Computed values

[B3LYP-D4/C-PCM] the second transition state in the aqueous cleavage of the Si-N bond of Si(NH2)3-NHSi(NH2)3 (a cluster model of silicon nitride) by HF2⁻, 3 further explicit waters, etchant at 1 mol/L, associative path; at this point: H transfer: r(Si–N_leaving) = 1.829 angstrom, unsigned wavenumber of the imaginary mode = 548 cm^-1
[rev-vdW-DF2] pseudomorphic Al on bare cubic TaN(100) (remark: the same calculation in r2SCAN+rVV10 missed its lab check on wetting; includes a change of the substrate itself; a form with a torn or sheared substrate is lower; a soft, vacancy-free slab, unlike the real crystal; the slab's layers can slide, which moves energies by 0.2 eV): formation energy per atom of monolayer 3 relative to the unstrained bulk metal = 0.05 eV
[r2SCAN on r2SCAN+rVV10 geometries] surface-hydroxylated m-HfO2(-111) (2.3 OH_t and 2.3 OH_br per nm²), surface Hf atom (bonded to 7 O; 1.6 Å below the adsorbate-free surface's top heavy atom) beside intact adsorbed CO, adsorption density 0.76 nm⁻²: Hf Bader charge (ground state) = 2.68 e, Bader charge on Hf in the core-hole state, including the charge of the hole = 2.82 e
[LAK ΔSCF on r2SCAN geometries] amorphous indium-zinc oxide (1:5 In:Zn), In atom (neighbours O at 2.07, 2.10, 2.12, 2.13 and 2.15 Å; nearest metal Zn at 3.04 Å), quenched, defect-free, sample ID 2 (remark: not checked against measurements; a learned potential made the glass): In 3d core-level shift (CLS) from the mean In binding energy in the pristine film = -0.16 eV
[B3LYP-D4/C-PCM] transition state 1 of the Si(OH)3-OSi(OH)3 + OH⁻ reaction in water (Si–O scission, cluster model of SiO2), 2 further explicit waters, etchant at 1 mol/L, associative path; at this point: Si-O forms and H transfer: r(Si–O_leaving) = 1.664 angstrom, unsigned wavenumber of the imaginary mode = 564 cm^-1, silicon–oxygen separation along the forming bond = 1.975 angstrom, angle of the bond being formed to the leaving-group bond = 88 degrees
[PBEsol on rescaled r2SCAN geometries] Rh (Fm-3m), freestanding 0.66 nm thick membrane with (111) surface orientation, made, slab of 3 atomic layers, ordered Cl adlayer (8 atoms/nm²) on the top surface, 300 K, transport along [1-21] (remark: not checked against measurements; the adsorbed atoms are so close that they probably repel and overlap): ballistic Landauer conductance per unit width at μ − E_F = -0.2 eV = 15.0 G₀/nm, ballistic Landauer conductance per unit width at μ − E_F = -0.1 eV = 14.9 G₀/nm, ballistic Landauer conductance per unit width at μ − E_F = +0.1 eV = 13.4 G₀/nm, ballistic Landauer conductance per unit width at μ − E_F = +0.2 eV = 13.6 G₀/nm
[r2SCAN-D4/SMD//B3LYP-D4 with no outer waters] the aqueous conversion of [Pb(OH)2(H2O)2] (distorted seesaw, singlet) to [Pb(OH)2] (bent, singlet), balanced by liquid water (remark: not checked against measurements): standard Gibbs free energy change at 25 °C = -0.1 kJ/mol
[transition-state theory on rev-vdW-DF2//r2SCAN+rVV10] bare (0001) face of cobalt, tetrakis(dimethylamido)hafnium adsorbed on a full inhibitor layer of (dimethylamino)trimethylsilane (bound by SiMe3(NMe2) → SiC5H14N* + ½ H2; 2.0 per nm²), supercell area 1.47 nm², p_gas = 10 Pa (remark: not checked against measurements; with estimated vibrations): log10(θ) at adsorption-desorption equilibrium for the intact molecule, 250 °C, reactions ignored = -9.1
[ωB97M-V//ωB97X-D3(BJ)] gaseous Ge(allyl), name: (allyl)germanium (remark: not checked against measurements): adiabatic ionisation energy = 6.54 eV
[HSE] missing O atom with 2 H atoms added, near the boundary of amorphous Al2O3 on amorphous InGa3Zn2O8, 0.7 Å into the a-Al2O3 from interface 1 (remark: one site in one model; a metastable level; includes a wider rearrangement of the stack; this method missed its lab check): E_t − E_v (+1/0), a-InGa3Zn2O8 = 1.50 eV
[r2SCAN+rVV10] H-terminated Si(111), neutral Al atom on Si's site, 1.15 nm² simulation cell (remark: this method missed its lab check): segregation energy from the eighth atomic layer to the top atomic layer (negative if favourable) = 0.10 eV, segregation energy from the eighth atomic layer to the second atomic layer (negative if favourable) = 0.10 eV, segregation energy from the eighth atomic layer to the third atomic layer (negative if favourable) = -0.04 eV, segregation energy from the eighth atomic layer to the fourth atomic layer (negative if favourable) = 0.00 eV, segregation energy from the eighth atomic layer to the top atomic layer, with that site's H gone to the gas as ½ H2 (negative if favourable) = 0.11 eV
[RPBE] interstitial F at the coincidence interface of B20 CoSi(001) with O-terminated α-quartz SiO2(0001), one solute atom per 1.54 nm², matched at 8:7 surface cells, rotated by 0°, SiO2 strained by 2.9% and 1.8% (remark: the same calculation in r2SCAN missed its lab check; an idealized interface, with no sites tried inside the SiO2; the partner has distorted; the host has moments that may be an artifact; the interface was relaxed in a higher electronic state; the conductor would break within itself first; the fracture surfaces are metastable; the bare oxygen-rich face may have a lower form): free-surface minus interface segregation energy per solute atom (Rice-Wang, negative = embrittling), with the solute on the CoSi fracture surface = -1.32 eV
[r2SCAN+rVV10 with PBEsol's Born charges and ε∞] rutile TiO2 with 2 Al for Ti and 1 O vacancy in 8 formula units, lowest arrangement found, (100) film clamped to the lattice of RuO2, space group P1, the ideal rutile cell's axes, single domain at 0 K and fixed strain (remark: this method missed its lab check; functionals give different space groups; the cell is polar, so this may be a frozen ferroelectric's response; undoped rutile TiO2 comes out much too soft): average static dielectric constant = 42.6, static relative permittivity along the film normal = 31.6, static dielectric constant along a = 31.6, static ε_r along b = 31.7, static dielectric tensor component ε_cc = 64.3
[rev-vdW-DF2//r2SCAN+rVV10] ZnF2(110) with one added ZnF2 unit, reaction Zn(CH3)* + F* → ZnF(CH3)(g) at the added Zn atom (originally bonded to 5 F), 1.65 nm² cell (remark: not checked against measurements): ΔE_des of the etch product = 1.38 eV
[r²SCAN] low-density a-InGaZnO4 model with ρ = 5.24 g·cm⁻³, In atom (neighbours O at 2.08, 2.09, 2.12 and 2.23 Å; H at 1.84 Å; nearest metal Zn at 2.92 Å; 1.84 Å from the defect) at interstitial H (charge -1; as H on metal; nearest metals In at 1.8 Å, In at 1.9 Å, Zn at 2.8 Å, Zn at 3.0 Å and Zn at 3.3 Å) (remark: such values missed their lab check, which had only other elements; a learned potential made the glass; usually not the lowest form at this charge; includes a lasting rearrangement of the glass): C_Q(¹¹⁵In) = 215 MHz, asymmetry η_Q of the quadrupole coupling tensor = 0.85
[r2SCAN+rVV10] bare (111)-oriented Cu, band of the bend of CH bonded to two C (mixed with the C-C stretch of CH bonded to two C; bend of CH bonded to two C and Cu; the 4th highest in wavenumber of 8 such; one mode per cell) at the reacting site after the step aniline → NHPh* + H* (aniline dissociates at a bond to H), slab model with a cell area of 0.9 nm² (remark: the product may have lower forms): relative contribution of the named vibration to the band = 37 %
[r²SCAN] polar orthorhombic (Pca21) HfO2 with Pb on 3.12% of the cation sites and compensating vacancies on 1.56% of the O sites, stress-free, one quasi-random Hf31PbO63 cell, single domain, axis 1 the long one and 3 along the polarization as counted from fluorite (remark: not checked against measurements): piezoelectric constant e33 = -1.21 C m⁻², piezoelectric constant e31 = -1.85 C m⁻², piezoelectric constant e32 = -1.56 C m⁻², piezoelectric constant e15 = -0.30 C m⁻², piezoelectric constant e24 = 0.60 C m⁻²
[HISS] interstitial H atom near the interface of a Si4O5N2 layer on Si(001), on the a-Si4O5N2 side, 4.3 Å from interface 1, bonds: 1 N at charge +1, 1 Si at charge -1 (remark: one site in one model; shallow levels aren't counted): equilibrium charge state at E_F = E_VBM of Si = 1 e, equilibrium charge state at E_F = E_C in Si = -1 e
[r2SCAN on HSE06 geometries] diamond cubic Si (Fd-3m), Re_Si, charge 0, spin 1/2, about D2d symmetry, nucleus: Si with 3 Si at 2.36 to 2.37 Å and 1 Re at 2.37 Å, 2.37 Å from the atom with the most spin, mean of 4 alike (remark: a mean over unlike nuclei or directions): atomic spin population (Voronoi partitioning) = 0.002 electrons
[ωB97M-V/SMD//B3LYP-D4] reaction of HCl with GaCl2(H2O)–SbH2 (model compound for GaSb) that cleaves the Ga–Sb linkage in aqueous solution, 1 M pre-complexed etchant, +3 explicit H2O, new metal-ligand bond forms first (remark: this method missed its lab check; includes the metal's uptake of water; the metal may hold too few waters): ΔE_elec of the product complex vs. separated reactants = -60.1 kJ/mol
[r2SCAN + SOC] Os2Al3 (I4/mmm) (remark: not checked against measurements): electron-phonon interaction constant lambda = 0.270, λ_tr along the a axis = 0.281, transport electron-phonon coupling strength λ_tr for current along c = 0.285, ω_log = 19.8 meV
[B3LYP-D4/C-PCM] second transition state in the aqueous cleavage of the Si-N bond of Si(OSiH3)(NH2)2-NHSiH3 (a cluster model of silicon oxynitride) by F⁻, 3 further explicit waters, etchant at 1 mol/L, associative path; at this point: H transfer: r(Si–N_leaving) = 1.934 angstrom, unsigned wavenumber of the imaginary mode = 860 cm^-1
[RPBE ΔSCF on r2SCAN+rVV10 geometries] (111) surface of iridium with 25% of its fcc hollows occupied by oxygen in a 2×2 superstructure, Cl atom (in ClHSi; bonded to Si, and to Ir of the surface) of reacted SiH2Cl2 (split into ClHSi (on Ir and O), OH (with O from the slab, with no bond to the surface) and Cl (on Ir)), adsorption density 0.98 nm⁻² (remark: not checked against measurements; other products may be lower): Cl 2p3/2 BE shift (after adding the work function of the surface without adsorbates, reference: Cl attached to Si in SiH2Cl2 vapor) = -2.17 eV
[transition-state theory on optB88-vdW//r2SCAN+rVV10] a-SiO2 (4.1 OH/nm²), reaction O-H* + HfI4 → O-HfI3* + HI at a full inhibitor layer of trimethoxy(propyl)silane (bound by Si(nPr)(OMe)3 + H* → SiC5H13O2* + CH4O; 2.8 per nm²), less one molecule per cell,, supercell area 1.45 nm², p_gas = 10 Pa (remark: not checked against measurements; one patch of a glass that a learned potential made; the slab has a lower form; with estimated vibrations): common logarithm of the net per-site reaction rate in s⁻¹ at 150 °C, competition from other reactions ignored = 4.0, common logarithm of the net per-site reaction rate in s⁻¹ at 250 °C, competition from other reactions ignored = 3.9, common logarithm of the net per-site reaction rate in s⁻¹ at 350 °C, competition from other reactions ignored = 3.9
[CCSD(T)//ωB97X-D3(BJ)] gas-phase dissociative electron attachment e⁻ + SnMeI2 → SnMeI + I⁻ (remark: not checked against measurements): thermochemical threshold at 0 K = -1.60 eV
[rev-vdW-DF2] adsorbed layer of CH on Si-terminated NbSi2(10-12), periodic surface cell of 1.53 square nanometres (remark: not checked against measurements; the surface itself rearranges): mean reaction energy per adsorbate for forming the adlayer from CH4(g) and H2(g), at 7.8 nm⁻² = 1.21 eV, mean reaction energy per adsorbate for forming the adlayer from CH4(g) and H2(g), at 9.8 nm⁻² = 1.30 eV, mean reaction energy per adsorbate for forming the adlayer from CH4(g) and H2(g), at 10.4 nm⁻² = 1.33 eV
[GGA-PBEsol] W_4 cluster on monolayer MoSe2, no chemical reaction with the support (remark: the same calculation in r2SCAN+rVV10 missed its lab check; rests on an intact structure that is metastable against reacting with the surface): energy of the heaped or upright form less the flat-lying form = -1.36 eV
[r²SCAN] Sb on the Si site at the coincidence interface between B20 CoSi(001) and Ti-terminated TiN(111), substituting for Si 1.1 Å from the interface plane, one solute atom per 1.15 nm², matched at 6:15 surface cells, rotated by 0°, TiN strained by 1.5% and -2.4% (remark: not checked against measurements; an idealized interface, with no sites tried inside the TiN; the host has moments that may be an artifact; the interface was relaxed in a higher electronic state): energy change on moving the solute from a substitutional site in bulk CoSi to the segregation site = -0.85 eV
[ωB97M-V/SMD//B3LYP-D4] aqueous cleavage of the Si-Si bond of Si(OH)-Si across the dimer of a nine-atom cage cut from Si(100) and capped with H (a cluster model of silicon) by HF, 3 additional explicit water molecules, 1 M etchant, associative mechanism (remark: this method missed its lab check; in ωB97M-V/SMD it lies below a neighboring minimum, so is no barrier from that side): relative Gibbs free energy of TS1 (Si-F bond forming and 2 H transfers, 25 °C, separated reactants set to zero) = 51.2 kJ/mol
[r2SCAN+rVV10] hydroxylated α-Al2O3(0001), with 15.3 bridging OH per nm², band of the symmetric Si-C stretch of CH3 bonded to Si (one mode per cell) at the reacting site after the step O-H* + SiMe3(NMe2) → O-SiMe3* + HNMe2, 1.4 nm² cell (remark: not checked against measurements; the product may have lower forms): IR intensity per cell with the field normal to the surface = 1.0 km/mol
[ωB97X-D3(BJ)] ligand-exchange pathway from B(CH3)3 + Zn(C2H5)2 to B(CH2CH3)(CH3)2 + Zn(C2H5)(CH3) in the gas phase: relative entropy ΔS of the singlet TS in step 2 of 2 at 298 K and 1 bar (separated reactants as zero) = -203.1 J/(mol K), zero-point energy contribution to the transition-state enthalpy relative to the separated reactants (singlet pathway, step 2 of 2) = 9.9 kJ/mol
[scalar-relativistic CCSD(T)] an isolated pair of neutral Li and Ar atoms, lowest electronic state found, head-on collision, by centre-of-mass energy (remark: not checked against measurements): minimum internuclear distance at a collision energy of 1000 eV = 0.2378 angstrom, minimum internuclear distance at a collision energy of 3000 eV = 0.1243 angstrom